Within B2GP-PLYP-D3(BJ)//ωB97X-D3(BJ), the gas-phase dissociative electron attachment e⁻ + SiHBr2I → SiHBr2⁻ + I (remark: not checked against measurements) is found to have a thermochemical threshold energy at 0 K of 0.57 eV. gaseous PH(NMe2)⁺ (singlet, cation of: (dimethylamido)hydridophosphorus) was studied in ωB97X-D3(BJ), where its P-H distance (center to ligand) equals 1.419 Å, its P-N distance equals 1.597 Å and its H-P-N angle equals 97 degrees. The reaction B2H6 → B2H5* + H* (opening one of the surface's Si-Si bonds) on Si(100)-(2×1):H with one H per dimer atom (1.18 nm² cell) was studied in optB88-vdW//r2SCAN+rVV10 (remark: r2SCAN+rVV10 missed its lab check on barriers; a lower path may exist), where its activation barrier (from the adsorbed state) equals 2.90 eV and its transition-state energy (relative to the separated reactants) equals 2.63 eV. Within r2SCAN+rVV10, the reaction O-H* + Ru(tmm)(CO)3 → O-Ru(CO)3(tmm·H)* (Ru(tmm)(CO)3 = tricarbonyl(trimethylenemethane)ruthenium) at a full inhibitor layer of bis(dimethylamino)dimethylsilane (bound by SiMe2(NMe2)2 + H* → SiC4H12N* + C2H7N; 2.3 per nm²) on hydroxylated m-ZrO₂(1̄11) slab carrying 4.5 bridging OH per nm² (1.33 nm² cell) (remark: not checked against measurements; from a constrained structure, not a true saddle; other bonds change too; the reference layer relaxed to a lower form) is found to have a transition-state energy (relative to the separated reactants) of 3.93 eV, an activation barrier (from the adsorbed state) of 4.32 eV and a shift of the transition-state energy by the inhibitor (inhibited less uninhibited surface, each at its best site) of 3.71 eV. Within ωB97M-V/C-PCM//B3LYP-D4, the aqueous-phase oxidation of Ga(OH)₂(H₂O)-AsH₂ (a model cluster for GaAs) with H₂O₂ at the Ga-As bond (2 further explicit waters, etchant at 1 mol/L, multistep oxidation) (remark: this method missed its lab check; probably too high, as this functional overestimates saddles with a long O-O bond; includes the metal's uptake of water; the metal may hold too few waters) is found to have a Gibbs energy of the first transition state relative to the separated reactants (As-O forms, O-O breaks and 2 H transfers, 25 °C) of 103.3 kJ/mol. The reaction O-H* + Ru(EtCp)2 → O-Ru(EtCp)* + EtCpH (Ru(EtCp)2 = bis(ethylcyclopentadienyl)ruthenium) at a full inhibitor layer of acetic acid (bound by AcOH + OH* → C2H3O2* + H2O; 5.4 per nm²), less one molecule per cell, on amorphous Al2O3 with 7.2 OH per nm² (1.11 nm² cell, gas at 10 Pa) was studied in transition-state theory on HSE06-D3(BJ)//r2SCAN+rVV10 (remark: not checked against measurements; from a constrained structure, not a true saddle; one patch of a glass that a learned potential made; the reference layer relaxed to a lower form; the slab has a lower form; with estimated vibrations), where its log10 of the net rate per site in s⁻¹, ignoring competing reactions (150 °C) equals -26.0, its log10 of the net rate per site in s⁻¹, ignoring competing reactions (250 °C) equals -21.5 and its log10 of the net rate per site in s⁻¹, ignoring competing reactions (350 °C) equals -18.5. Within HSE06, Al_In + H near the interface of amorphous Al₂O₃ on amorphous In₃GaZn₂O₈ (6.6 Å into the amorphous In3GaZn2O8 from interface 1) (remark: one site in one model; includes a wider rearrangement of the stack; not checked against measurements) is found to have a binding energy (positive if bound) relative to interstitial H 5.3 Å into the amorphous In3GaZn2O8 (Fermi level at the VBM of amorphous In3GaZn2O8) of 1.07 eV. Within r2SCAN ΔSCF on r2SCAN+rVV10 geometries, a C atom (in C3H9Si; bonded to 3 H and Si; one of 3 alike) of the adsorbed product of the step O-H* + SiMe3(NMe2) → O-SiMe3* + HNMe2 on α-quartz SiO2(10-10) with 7.6 vicinal silanols per nm² (coverage 0.76 per nm²) (remark: its lab check passed, but had no case like this; the product may have lower forms) is found to have a core-level C 1s binding energy (from the vacuum level of the adsorbate-free surface, calibrated to one measured line) of 289.51 eV. Within r2SCAN, CsCl-type RhAl(110) roughened by a compact island of about half a monolayer of its own atoms (100 Å² surface cell) (remark: not checked against measurements; a wider cell would probably scatter more) is found to have a fraction of reflected electrons that keep their in-plane wavevector of 0.65 and a fraction of electrons reflected into another band of 0.22. Within r2SCAN with semicore states, an O atom (bonded to 2 In and 2 Zn at 1.93 to 2.26 Å) in a-InGaZnO₄ obtained at a quenching rate of 270 K ps⁻¹ (defect-free, quenched sample 8) (remark: such values missed their lab check; a learned potential made the glass) is found to have a quadrupole coupling C_Q of ¹⁷O of -1.52 MHz. Within B3LYP-D4/C-PCM, the first transition state (TS1) in the aqueous reaction of F⁻ with Si(OSiH₃)₂Cl-OSiH₃ (SiO₂ model cluster, Si-O scission) (3 further explicit waters, etchant at 1 mol/L, associative path; at this point: Si-F forms) is found to have a Si-O distance (bond to the leaving group) of 1.617 Å, a magnitude of the imaginary frequency of 109 cm-1, a Si-F distance (forming bond) of 2.388 Å and an angle between the forming bond and the bond to the leaving group of 79 degrees. Within HSE06, Ta_Hf point defect in suspended monolayer 1T-HfS₂ (remark: such sites, shapes and spins missed their lab check) is found to have a net spin moment (charge -1) of 2 μB, a distance from the Ta atom to its nearest neighbour, S (charge -1) of 2.51 Å, a Bader charge of the Ta atom (charge -1) of 1.94 e, a net spin moment (charge -2) of 3 μB, a distance from the Ta atom to its nearest neighbour, S (charge -2) of 2.54 Å and a Bader charge of the Ta atom (charge -2) of 1.83 e. Within ωB97M-V/C-PCM//B3LYP-D4, the aqueous-phase oxidation of SiH₃-GeH₃ (a model cluster for SiGe) with H₂O₂ at the Si-Ge bond (3 further explicit waters, etchant at 1 mol/L, multistep oxidation) (remark: this method missed its lab check; ωB97M-V's barriers for Ge and SiGe are far above those from measured etch rates) is found to have a Gibbs energy barrier at 25 °C (largest rise from the reactants or any minimum reached first) of 141.2 kJ/mol and a log10 of the Eyring rate per bond in s⁻¹ (25 °C, 1 mol/L of etchant) of -11.9. the reaction ZrCp2* → Zr(Cp)* + (Cp)* on Si-terminated ZrSi2(021) (axes c < a < b) was studied in optB88-vdW//rev-vdW-DF2 (remark: this method puts whole depositions too far uphill), where its reaction energy (each species adsorbed separately) equals -0.16 eV. gaseous Mo(C4H6)(CO) (name: (butadiene)(carbonyl)molybdenum) was studied in CCSD(T)//ωB97X-D3(BJ) (remark: not checked against measurements), where its vertical ionization energy equals 6.97 eV and its vertical electron affinity equals 0.82 eV. Within r2SCAN ΔSCF on r2SCAN+rVV10 geometries, a C atom (in CH3; bonded to 3 H, and to 2 Mo of the surface) of reacted InMe3 (split into CH3In (on Mo) and 2 × CH3 (on Mo)) on Mo(110)-(2×1) with 0.5 ML of O in threefold hollow sites (coverage 0.89 per nm²) (remark: not checked against measurements; other products may be lower) is found to have a core-level C 1s binding-energy shift (relative to C bonded to 3 H and In in gaseous InMe3, after adding the adsorbate-free surface's work function) of -0.80 eV, an initial-state part of the C 1s shift (relative to C bonded to 3 H and In in gaseous InMe3, after adding the adsorbate-free surface's work function) of 1.75 eV and a final-state (screening) part of the C 1s shift (relative to C bonded to 3 H and In in gaseous InMe3, after adding the adsorbate-free surface's work function) of -2.55 eV. Within HSE06, Fe on Ti's site in anatase TiO2 in I41/amd (charge +2, spin 2, about Cs symmetry, nucleus: O with 3 Ti at 1.91 to 2.00 Å, 4.28 Å from the atom with the most spin, mean of 2 alike) (remark: a lower, rearranged state exists) is found to have a principal ¹⁷O hyperfine value (smallest in size) of -0.33 MHz, a principal ¹⁷O hyperfine value (middle in size) of -0.35 MHz, a principal ¹⁷O hyperfine value (largest in size) of -4.32 MHz and a core-polarization part of the isotropic ¹⁷O hyperfine coupling of 1.00 MHz. Within r2SCAN, a lanthanum atom occupying a hafnium lattice site (La_{Hf}) in HfZrO₄ (HZO) in Cmmm is found to have a Bader charge of the La atom (defect charge -1) of 2.16 e. Within LAK on r2SCAN geometries, an O atom (bonded to 2 In and 2 Zn; 2.80 Å from the defect) at an O vacancy holding one H (charge +1; as H on metal; the missing O was bonded to 2 In and 2 Zn; nearest metals Zn at 2.0 Å, Zn at 2.1 Å, In at 2.1 Å, In at 2.4 Å and Zn at 3.4 Å) in amorphous indium-zinc oxide (1:2 In:Zn) (remark: such values missed their lab check; a learned potential made the glass) is found to have a quadrupole coupling C_Q of ¹⁷O of 3.27 MHz. m-phase HfO₂ (P21/c) with a titanium content of 6.25% of all cations (clamped to the polar phase's (001) plane at -1% biaxial strain, in its own lowest orientation, one quasi-random Hf30Ti2O64 cell) was studied in PBEsol (remark: not checked against measurements), where its shortest edge of the pseudocubic cell equals 4.949 Å, its middle edge of the pseudocubic cell equals 5.167 Å and its longest edge of the pseudocubic cell equals 5.285 Å. Within r2SCAN, WSi₂ (tungsten disilicide) in I4/mmm (C11b structure, in compression along [001], other stresses relaxed) is found to have a transverse strain (perpendicular to the load and to [100], at 0.8% compressive strain) of 0.1 %, a transverse strain (perpendicular to the load and to [100], at 2% compressive strain) of 0.3 %, a transverse strain (perpendicular to the load and to [100], at 4% compressive strain) of 0.7 %, a transverse strain (perpendicular to the load and to [100], at 6% compressive strain) of 1.1 %, a transverse strain (perpendicular to the load and to [100], at 8% compressive strain) of 1.5 % and a transverse strain (perpendicular to the load and to [100], at 10% compressive strain) of 2.0 %. Within r2SCAN+SOC, Ba2MgIr4Ge4 in Cmcm (r2SCAN structure, axes b < a < c) is found to have a product ρλ of resistivity and mean free path (constant mean free path, along a) of 30.6 ×10⁻¹⁶ Ω m², a product ρλ of resistivity and mean free path (constant mean free path, along b) of 172 ×10⁻¹⁶ Ω m², a product ρλ of resistivity and mean free path (constant mean free path, along c) of 35.1 ×10⁻¹⁶ Ω m² and a product ρλ of resistivity and mean free path (constant mean free path, from the conductivity's mean over directions) of 44.8 ×10⁻¹⁶ Ω m². an O vacancy with added Cl near the interface of amorphous Al2O3 on amorphous InGaZnO4 (0.6 Å into the amorphous Al2O3 from interface 1) was studied in r2SCAN (remark: one site in one model; a lower structure may be missing; not checked against measurements), where its binding energy (positive if bound) relative to a free Cl atom (Fermi level at the VBM of amorphous InGaZnO4) equals 0.41 eV, its binding energy (positive if bound) relative to a free Cl atom (Fermi level at mid-gap of amorphous InGaZnO4) equals 1.16 eV and its binding energy (positive if bound) relative to a free Cl atom (Fermi level at the CBM of amorphous InGaZnO4) equals 1.92 eV. Within r2SCAN+rVV10, the reaction Hf(MeCp)2Me(OMe) → C14H19HfO* + H* (by C-H scission; Hf(MeCp)2Me(OMe) = methoxo(methyl)bis(methylcyclopentadienyl)hafnium) at a full inhibitor layer of butylphosphonic acid (bound by BuPO3H2 → PC4H10O3* + ½ H2; 5.7 per nm²), less one molecule per cell, on bare Ru(0001) (1.57 nm² cell) (remark: not checked against measurements; a product has no bond to the surface, and might desorb; the reference layer relaxed to a lower form) is found to have a reaction energy (from the separated reactants to the adsorbed products) of 0.53 eV.